First-principles data

compound	symmetry	case	theory	remark	result	observed
Pa3O	Immm	(001) surface	r²SCAN	-	work function 3.13 eV	-
tetragonal Sr3Zn2Sc2As2O5	#139	-	r²SCAN	-	net moment 0.00 μB per atom	-
monoclinic TlGeCl3	#11	-	HSE06 with spin-orbit coupling where it matters, averaged at 300 K, over all directions	-	mean hole mass in HSE06 1.73 mₑ	-
tetragonal niobium vanadium carbide (Nb2VC3)	#129	(001) facet	r²SCAN	on the second side of (001), O next to Nb, H to C and Nb	barrier to splitting adsorbed H2O in r2SCAN 0.73 eV; transition-state energy for splitting H2O in r2SCAN -0.04 eV	-
monoclinic lithium rhenium oxide (LiReO4)	#12	-	HSE	-	calculated least direct gap 5.49 eV	-
trigonal lead sulfide (PbS2)	#164	(0001) facet	r2SCAN+rVV10	-	surface energy 0.16 J/m²	-
Nb10O23	C2/m	-	r²SCAN	the magnetic order is undecided	largest atomic moment 0.26 μB; magnetisation 0.03 T; size of the spin polarisation at Fermi level 44 %; lead of parallel spins over the best other order 0.0 meV per magnetic atom	-
rhombohedral NdThB2CN3	#155	-	r²SCAN	-	bulk modulus 163 GPa	-
monoclinic molybdenum arsenide (Mo25As19)	#8	(001) facet	r²SCAN	-	surface energy 0.99 J/m²	-
HfWSe4Cl2	C2	-	DD-RSH-CAM with spin-orbit coupling	-	calculated excess of the least direct gap over the band gap by DD-RSH-CAM 0.05 eV	-
tetragonal manganese iron silicide (Mn4Fe4Si7)	#139	-	r²SCAN	-	largest atomic moment 3.30 μB; magnetisation 1.09 T; size of the spin polarisation at Fermi level 26 %; lead of parallel spins over the best other order 9 meV per magnetic atom	-
monoclinic Rb2GeS3	#12	-	r2SCAN+rVV10	-	net moment 0.00 μB per atom	-
cubic barium lead telluride (BaPbTe2)	#227	(100) facet	r²SCAN	-	ionization potential 4.65 eV	-
BaLuHO2	P31	-	r2SCAN+U ΔSCF, scaled to measurement	-	estimated energy of Ce³⁺'s lowest 4f-5d absorption 2.03 eV	-
(010)-oriented CrB-type TaB surface	-	-	r²SCAN	-	adsorption energy of whole NH3 in r2SCAN -1.35 eV	-
tetragonal Ti4SeS	#99	-	r2SCAN+rVV10	-	density 4.75 g/cm³; energy above competing phases 140 meV/atom; cohesive energy 5.20 eV/atom; states at Fermi level 0.22 per eV per atom	-
chalcopyrite CdSiAs2	-	-	HSE	-	calculated least direct gap 1.44 eV	band gap = 1.51 eV (chalcopyrite)
NP-LaPdSn	-	-	r²SCAN	-	density 8.20 g/cm³; energy above competing phases 14 meV/atom; cohesive energy 4.74 eV/atom; states at Fermi level 0.80 per eV per atom	-
rhombohedral vanadium oxide (V6O7)	#148	-	HSE	-	energy of formation -2.58 eV per atom	-
Na4Cu6Cd2As4S13	I-42m	(211) surface	r²SCAN	may be polar	surface energy 0.40 J/m²	-
(102)-oriented tetragonal MgSiB2 surface	#131	-	r²SCAN	-	surface energy 1.31 J/m²	-
tetragonal barium lead titanium oxide (BaPbTi2O6)	#107	-	r²SCAN	-	calculated band gap 2.37 eV	-
tetragonal Mg-Zr-Zn compound Mg2Zr3Zn2	#139	-	r²SCAN	-	volume 19.9 Å³ per atom	-
NiAs2O6	P-31m	-	r2SCAN+U	-	volume 9.8 Å³ per atom	-
beta′-MoO3	P21/c	(001) surface	the study of adsorption in HSE06 (starting from r2SCAN's structures)	-	adsorption energy of H by HSE06 -0.75 eV	-
trigonal La-Ir compound La2Ir	#164	-	r²SCAN	-	energy of formation -0.67 eV per atom	-
tetragonal Si40C39	#82	-	r²SCAN	-	bulk modulus 219 GPa	-
triclinic La4Zn2TaVO12	#2	-	r²SCAN	-	density 7.25 g/cm³; energy above competing phases 26 meV/atom; cohesive energy 6.38 eV/atom	-
orthorhombic strontium bismuth oxide (Sr2Bi2O7)	#74	-	r²SCAN	-	energy of formation -1.88 eV per atom	-
trigonal calcium magnesium tin telluride (Ca3MgSnTe5)	#156	-	r2SCAN+rVV10	-	net moment 0.00 μB per atom	-
MgBeTe2	Pmc21	-	r2SCAN+rVV10	-	calculated band gap 2.67 eV	-
chalcopyrite MgGeP2	-	-	derived from a search for surface states (r2SCAN+rVV10)	may differ on a face or cut of like energy	share of the crystal's semilocal gap that the face keeps 70 %	-